Computed values

- HfAlC2 (P4/mmm), -2.4% uniaxial strain along [001]: PET-MAD-S 1.6 (machine-learned potential) (remark: without LO-TO splitting) highest zone-center phonon frequency 788 cm⁻¹